{"formula": "La2Rh4CoAs3", "sg": "P-4m2", "xc": "r2SCAN meta-GGA", "density of states within about 0.2 eV of the Fermi energy [states/eV per atom]": 0.566}
{"formula": "Ag2SiS3", "sg": "P21/c", "case": "+3% equibiaxial strain in (001)", "xc": "r2SCAN meta-GGA", "hole effective mass mh* harmonically averaged over directions [m0]": 1.800, "E(ε) − E(0) [meV/atom]": 6.485, "average of the two in-plane principal stresses (tension taken as positive) [GPa]": 1.618}
{"formula": "YAgPb", "sg": "P63/mmc", "xc": "HSE06 hybrid DFT", "formation energy per atom [eV atom⁻¹]": -0.49}
{"formula": "Co5Ni", "sg": "Cmmm", "xc": "EAM (force field)", "Voigt–Reuss–Hill shear modulus [GPa]": 64.55, "Young's modulus (Voigt–Reuss–Hill average) [GPa]": 172.7, "ν (Hill average)": 0.338, "isotropic aggregate VP [km s⁻¹]": 5.471, "transverse wave speed cT in a polycrystalline solid [km s⁻¹]": 2.708, "Debye characteristic temperature from elastic data [K]": 405.6}
{"formula": "MnFe2", "sg": "Fmmm", "case": "-0.8% equibiaxial strain in (001)", "xc": "r2SCAN meta-GGA", "net magnetic moment μ [μB/atom]": 1.79}
{"formula": "Ga5P2AsSb2", "sg": "I-4m2", "xc": "DFT (PBEsol)", "remark": "doubtful: the gap is so narrow that the bands may be inverted", "effective mass of electrons [m0]": 0.03}
{"formula": "Fe3CoPt4", "sg": "C2/m", "xc": "DFT (PBEsol)", "D_calc [g/cc]": 15.71, "mean distance to the closest neighbouring atom [angstrom]": 2.640, "lattice parameter a [angstrom]": 8.329, "cell parameter along the b axis [angstrom]": 3.788, "cell parameter along the c axis [angstrom]": 7.575, "β (conventional cell) [degrees]": 117.1}
{"formula": "Cu3Si", "sg": "Fm-3m", "case": "in the unit cell of Fe3Si", "xc": "r2SCAN meta-GGA", "mean distance to the closest neighbouring atom [angstrom]": 2.433, "mean Cu-site bond distance (CN = 8) [angstrom]": 2.433}
{"formula": "ThZrTiO6", "sg": "Cm", "case": "-1.6% uniaxial strain along [100]", "xc": "HSE06 hybrid DFT", "lattice parameter a [angstrom]": 10.09, "cell parameter along the b axis [angstrom]": 3.901, "cell parameter along the c axis [angstrom]": 7.127, "D_calc [g/cc]": 6.314, "mean distance to the closest neighbouring atom [angstrom]": 1.987, "shortest Th nearest-neighbour distance [angstrom]": 2.302}
{"formula": "In3Al2As2Sb3", "sg": "Cm", "xc": "vdW-DF2", "remark": "doubtful: it includes the strain energy of another functional's geometry", "formation energy per atom [eV atom⁻¹]": -0.20}
{"formula": "V2MoSn", "sg": "Ama2", "case": "-0.75% equibiaxial strain in (010)", "xc": "DFT (PBEsol)", "E(ε) − E(0) [meV/atom]": 1.780, "average of the two in-plane principal stresses (tension taken as positive) [GPa]": -2.393}
{"formula": "YGaCu2O2Se2", "sg": "P4mm", "xc": "DFT (PBEsol)", "atomic volume [Å3/atom]": 15.2}